Computed values

## Mg_2 on ML 1T-HfS2, lowest-energy structure found, unreacted with the surface
DFT (PBEsol) results
remark: the same calculation in r2SCAN+rVV10 missed its lab check
cluster binding energy per atom vs. separated adatoms on the surface (positive = bound): -0.26 eV
energy cost of splitting off one atom as an isolated adatom: -0.53 eV
energy per metal atom referenced to the bulk phase of the metal: 0.23 eV
Eb = (E_slab + n E_atom − E_cluster/slab)/n: 1.49 eV

## zinc-blende ZnS (space group F-43m), interstitial Ru
r²SCAN with HSE06 band edges results
remark: a lower state may be missing; a charge may not be stable
lowest stable net charge: -2 e

## SiH3SiH2SiH2 adsorbed on Si-terminated tetragonal WSi2(112) precovered with 12.9 O per nm², 1.24 nm² cell
rev-vdW-DF2 results
remark: this method missed its lab check on clean surfaces; the surface itself rearranges; may include a further rebuilding of the surface
E_form using SiH4 gas and H2 gas as references: -0.50 eV
coverage-induced change in adsorption energy from the clean surface (positive if weaker): 0.57 eV

## Sb/Al(111) (single adatom, B step, triangular microfacet)
transition-state theory on PBEsol with r²SCAN+rVV10's prefactor results
remark: the same calculation in r2SCAN+rVV10 missed its lab check on barriers
downhill hop rate across the step edge, per path, 25 °C: 77000 s⁻¹
downhill hop rate across the step edge, per path, 100 °C: 2.4e+06 s⁻¹
downhill hop rate across the step edge, per path, 250 °C: 1.2e+08 s⁻¹
downhill hop rate across the step edge, per path, 400 °C: 1e+09 s⁻¹

## Pca2₁ ZrO2 with 6.25% La on cation sites, compensated by vacancies on 1.56% of O sites, (111) layer under equibiaxial strain of +1%, one Zr30La2O63 special quasi-random cell, domain-wall-free polarization reversal through the tetragonal phase
r2SCAN meta-GGA results
remark: the same calculation in r2SCAN+rVV10 missed its lab check; the tetragonal structure is distorted; real films switch at far lower fields
theoretical intrinsic coercivity from the steepest slope of the polarization-reversal path, forward: 9.1 MV/cm
intrinsic coercive field from the maximum slope of the switching path, backward: 3.5 MV/cm

## product complex of the gas-phase ligand exchange Mo((CH3)3CN)2(N(CH3)2)2 + AlH(CH3)2 → MoH((CH3)3CN)2(N(CH3)2) + Al(N(CH3)2)(CH3)2, total electron spin 0
ωB97X-D3(BJ) results
separation of the aluminum and nitrogen atoms between which the reaction forms a bond: 1.93 Å
Mayer bond order (MBO) of the Al–N bond created during the reaction: 0.59

## the gas-phase ion-pair formation e⁻ + BMe2(dmp) → BMe(dmp)⁺ + CH3⁻ + e⁻, dmp: 3-dimethylaminopropyl
B2GP-PLYP-D3(BJ)//ωB97X-D3(BJ) results
remark: not checked against measurements
0 K thermochemical threshold energy: 8.05 eV

## 4-layer stack of WSi2N4 in AbBcBbA BcCaCcB CaAbAaC BcCaCcB stacking, bottom-up stacking notation, uppercase anions
rev-vdW-DF2 results
remark: not checked against measurements
van der Waals gap between the facing atomic planes of layers 1 and 2 from the bottom: 2.997 Å
van der Waals gap between the facing atomic planes of layers 2 and 3 from the bottom: 2.997 Å
van der Waals gap between the facing atomic planes of layers 3 and 4 from the bottom: 2.996 Å

## SiHCl3* → SiCl3* + H* on the Si-terminated NbSi2(10-12) surface with 7.8 CH3/nm² preadsorbed, surface cell area 1.53 nm²
harmonic transition-state theory on rev-vdW-DF2 results
remark: this method missed its lab check on clean surfaces' barriers; the surface itself rearranges; the layer rearranges into a higher form than its reference, and a lower one may exist; may include a further rebuilding of the surface; the saddle is mainly another motion than the bond's breaking; may be too fast, as any rise to the separated fragments isn't counted
log10 kf(200 °C) in s⁻¹: 0.4
log10 kf(300 °C) in s⁻¹: 2.4
log10 kf(400 °C) in s⁻¹: 3.8
log10 of the reactive sticking coefficient at 300 °C, neglecting site blocking by the layer: -11.1

## RuF5···CH3CH(CH3)OH reactant complex on the gas-phase protonolysis pathway to Ru(CH3CH(CH3)O)F4 + HF, spin-3/2 state
ωB97M-V//ωB97X-D3(BJ) results
remark: not checked against measurements
enthalpy relative to the separated reactants at 298 K: -174.4 kJ mol⁻¹

## Mo (space group Im-3m), H-H pair (interstitial H), 108-site supercell, 1.62 Å apart, sharing 3 host neighbours, each H beside 4 Mo
r2SCAN meta-GGA results
change in total relaxation volume on association of the two defects: 0.0 Å^3
max. displacement of a matrix atom: 0.18 Å
partial charge on hydrogen from Bader analysis: -0.48 e
shortest hydrogen-molybdenum distance: 1.76 Å

## A-La2O3, Si_La–Y_La pair, charge 0, spin 1/2, about Cs symmetry, nucleus: La with 7 O at 2.35 to 2.75 Å, 6.64 Å from the atom with the most spin, mean of 2 alike
r²SCAN on HSE06 geometries results
remark: this charge is never the stable one
net spin within the atom's Voronoi cell: 0.004 electrons

## oxidation of the Si-Si linkage in SiHF2-SiH3 (a molecular model of silicon) in aqueous media with H2SO5 as the oxidant, 3 additional explicit water molecules, 1 M preassociated etchant, stepwise oxidation
B3LYP-D4/C-PCM results
remark: this method missed its lab check
Gibbs free energy increase at 25 °C between the two points that define the ωB97M-V barrier: 55.9 kJ mol⁻¹

## amorphous In-Ga-Zn-O (In:Ga:Zn = 2:1:1), In atom (bonded to 4 O; 3.85 Å from the defect) at an O vacancy with one H 2.6 Å away (charge -1; as H on metal; the missing O was bonded to 3 In; the metals nearest to the vacant site are In at 1.7 Å, In at 1.8 Å, In at 2.3 Å, In at 3.1 Å and Ga at 3.4 Å)
LAK on r²SCAN geometries results
remark: such values missed their lab check, which had only other elements; a learned potential made the glass; it may ionize in a larger cell; metals trap two of the electrons, and in HSE06 such forms are almost never as stable as charge +1
QCC C_Q for In-115: 145 MHz

## beta-Si3N4, Bi_Si center, relaxed off-site Bi, interstitial–vacancy-like configuration, defect charge -1
HSE06 hybrid DFT results
remark: its small supercell probably lowers the symmetry
minimum bismuth–nitrogen separation within the combined coordination environment of Bi and its starting site: 2.15 Å
Bi–N stretching force constant for the nearest N among the neighbors of Bi and of its initial site: 11.4 eV/Å²
d(Bi–N) for the 2nd–3rd closest N neighboring Bi or its starting site: 2.18 Å
k_stretch(Bi–N) for the 2nd–3rd nearest N neighbouring Bi or its starting site: 9.7 eV/Å²
Bi–N distance (4th nearest N among the neighbors of Bi and of its original site): 3.64 Å
Bi–N bond-stretching force constant (4th closest N atom among the neighbours of Bi and of its original site): -0.9 eV/Å²

## Ga2SeTe (GaSe structure) bilayer, AbbA BaaB, layers ordered Te-Ga-Ga-Se then Se-Ga-Ga-Te going up, bottom-up stacking notation, uppercase anions
rev-vdW-DF2 results
remark: not checked against measurements
E_VBM − E_vac (top side): -5.184 eV
conduction band minimum relative to the top vacuum level: -4.209 eV

## bare (001) surface of the monoclinic polymorph of HfO2, ordered monolayer of the sulfonic acid C10H5F17O3S (R-SO3H → RSO3* + H*, R = 1H,1H,2H,2H-perfluorodecyl, H* on a surface anion), molecular coverage 1.9 nm⁻², 1 per periodic cell
r²SCAN+rVV10 on rev-vdW-DF2 geometries results
remark: not checked against measurements; the surface may rebuild to a lower form; includes a rearrangement of the surface
energy of reaction per attached molecule starting from the unfunctionalised substrate and the gas (negative if downhill): -4.35 eV

## h-BN-like Zn0.67Mg0.33O with 4.17% Zr and 4.17% compensating vacancies on the cation sublattice, constrained to be planar, fully relaxed, single Zn28Mg16Zr2O48 SQS
r²SCAN+rVV10 results
remark: not checked against measurements
energy difference from the wurtzite phase, E − E_wurtzite: 13.3 meV per formula unit

## 4H-SiC(0001), otherwise H-terminated, reaction SiCl4(g) → SiCl3* + Cl* (dissociative adsorption) at two neighbouring top atoms (bare Si and bare Si), 0.98 nm² surface cell
rev-vdW-DF2//r²SCAN+rVV10 results
remark: not checked against measurements; its electronic state is in doubt
E_rxn (product vs. separated reactants): -2.75 eV

## scandium-doped HfO2, monoclinic P21/c polymorph, 6.25% cation-site substitution, 1.56% of O sites vacant as compensation, -2% biaxial strain relative to the polar phase's (111) plane, lowest-energy orientation for this phase, one Hf30Sc2O63 SQS cell
r²SCAN+rVV10 results
remark: not checked against measurements; the monoclinic phase is strongly distorted
ΔE relative to the polar Pca2_1 film: 8.1 meV per formula unit

## Hf(HCl)Cp2NCl adsorbed on Hf/N-terminated HfN(100)
RPBE//rev-vdW-DF2 results
remark: the same calculation in rev-vdW-DF2 missed its lab check; some starts fell apart, so it may be short-lived
reaction energy of formation from solid hafnium and the gases CH4, HCl, NH3 and H2: 9.37 eV

## Si(100)-(2×1), with one H on each dimer atom, reaction Si-H* + Si(NMe2)4 → Si-Si(NMe2)3* + HNMe2 (ligand exchange on a hydrogen-ended surface), 1.18 nm² cell
r²SCAN+rVV10 results
remark: not checked against measurements
ΔE_ads of the pre-reaction complex (negative when bound): -0.61 eV
E_rxn (non-interacting reactants to non-interacting products): 0.10 eV
reaction energy from isolated reactants to adsorbed products (before desorption): -0.31 eV
energy cost of releasing the product molecule from the surface into the gas phase: 0.41 eV

## association complex formed by Hf(CH3)3F and Al(CH3)3 in the gas phase before they exchange ligands to yield Hf(CH3)4 and Al(CH3)2F, total electron spin 0
ωB97X-D3(BJ) results
separation of the aluminum and fluorine atoms between which the reaction forms a bond: 3.97 Å
Mayer bond order (MBO) of the Al–F bond created during the reaction: 0.00

## surface-fluorinated monoclinic ZrO2(-111) (F coverage: 18.0 atoms/nm²), reaction Zr(CF3COO)* + F* + CF3COOH(g) → Zr(CF3COO)2* + HF(g) at a top Zr atom (originally bonded to 6 F; already out on the surface, 6.4 Å from its lattice site), restructured surface, 1.33 nm² supercell
RPBE//r²SCAN+rVV10 results
remark: not checked against measurements; a state may be metastable; the surface has many rebuilt forms, and lower ones may exist; the surface is metastable, as it has a lower form
reaction energy of ligand uptake: 0.40 eV

## Cl-precovered Rh(211) (5.6 Cl per nm²) with adsorbed HCO, surface cell area 1.07 nm²
optB88-vdW//rev-vdW-DF2 results
remark: the same calculation in rev-vdW-DF2 missed its lab check on clean surfaces
formation energy referenced to gas-phase CH4, H2O and H2: 1.53 eV
coverage-induced change in adsorption energy from the clean surface (positive if weaker): 0.48 eV

## bond cleavage in adsorbed CH3CH2CH2 yielding CH3CHCH2* + H* on the Mo/Si termination of tetragonal MoSi2(110)
harmonic transition-state theory on r²SCAN+rVV10//rev-vdW-DF2 results
remark: the same calculation in rev-vdW-DF2 missed its lab check on barriers
log10 kf(200 °C) in s⁻¹: 3.3
log10 kf(300 °C) in s⁻¹: 5.2
log10 kf(400 °C) in s⁻¹: 6.5
common logarithm of the rate constant of the back reaction in s⁻¹ per site, at 300 °C and unit coverages: 2.7

## reaction Ti(cyclo[CCHCHCHCH])(CH3)2(Cp)* → Ti(CH3)2(Cp)* + cyclo[CCHCHCHCH]* on Si/Ti-terminated Ti5Si3(0001)
RPBE//rev-vdW-DF2 results
remark: this method puts whole depositions too far uphill; the program warned about an electronic state; an adsorbate's ring lies on the surface, and has nearly left its metal
energy of reaction with all species adsorbed separately: -1.33 eV

## bare GaN(10-10), O atom (bonded to O, and to Ga of the surface) of intact adsorbed O3, coverage 1.01 per nm²
r²SCAN ΔSCF on r²SCAN+rVV10 geometries results
remark: not checked against measurements; at best metastable, as a reacted form is lower
initial-state term of ΔEB(O 1s) relative to O bonded to O in gaseous O3: -2.45 eV

## amorphous MgAl2O4, one Kr atom, at one cell's bottleneck, in a ring of 4 Al, 1 Mg and 5 O atoms, centred 1.98 Å from the nearest atom of the undisturbed glass, closest contact Kr to O 2.49 Å
r²SCAN+rVV10 results
remark: not checked against measurements; a learned potential made the glass; bonds of the glass change; a lower path may be missing
permeation energy barrier ΔE_perm (top of the easiest pathway through the glass, with the free gas as zero): 7.05 eV
diffusion barrier (highest point on the lowest-barrier path through the glass, relative to the lowest-energy site): 4.30 eV
zero-point energy (ZPE) correction to the energy barrier for permeation: 0.03 eV

## SiO2 (nitrided) on SiC (4H polytype, polar planes), O atom (bonded to 3 Si at 1.75 to 1.76 Å; 4.2 Å from the defect's centre; 3.1 Å into the amorphous SiO2 from the interface at the Si face (0001) of 4H-SiC) at an O vacancy (charge +1; spin moment 1 μB; 5.4 Å into the amorphous SiO2 from the interface at the C face (000-1) of 4H-SiC) in a stack
HSE06 ΔSCF results
remark: atoms' shifts narrowly missed their lab check; one small model of the interface; the mean of any spin-split line; the carrier is trapped on other atoms nearby; not converged with the cell's size
oxygen 1s binding energy minus its average over the interior of the amorphous SiO2 lacking the defect: 1.90 eV

## amorphous In-Ga-Zn oxide (In:Ga:Zn = 2:1:3), O atom (bonded to 1 In, 1 Ga and 2 Zn at 1.84 to 2.25 Å), defect-free, quenched sample 6
LAK on r²SCAN geometries results
remark: such values missed their lab check; a learned potential made the glass; the sign means little, as η is near 1
¹⁷O quadrupole coupling C_Q (eQV_zz/h): -1.97 MHz

## SiHI2 adsorbed on Si-terminated NiSi2(111) precovered with 7.8 CO per nm², 1.15 nm² cell
rev-vdW-DF2 results
remark: the layer rearranges into a lower form than its reference; an adsorbed state may be short-lived; the layer has a lower arrangement that the search missed; the layer is metastable
shortest bond from adsorbate Si to surface Si: 2.35 Å
r_max(I–Si), adsorbate-internal bonds: 2.49 Å
intramolecular Si–H bond length of the adsorbed species: 1.49 Å